According to r2SCAN meta-GGA, Ni7Rh4H4 [I4/mmm] (remark: the magnetic order is undecided) has a net spin moment of 0.44 μB/atom.
At the DFT (PBE) level, AgTe [Pbca] shows a net spin moment of 0.00 μB/atom.
According to DFT (PBE), CaLiGe2 [Pnma] has a net spin moment of 0.00 μB/atom.
At the rev-vdW-DF2 level, hexagonal GeSb4Te7 shows a net spin moment of 0.00 μB/atom.